| Compound | Symmetry | Theory | Mean atomic volume [A^3/atom] |
|---|---|---|---|
| CrAgAl2 | #6 | r²SCAN | 15.7 |
| MnSnVO6 | P2/c | r2SCAN+U+rVV10 | 10.5 |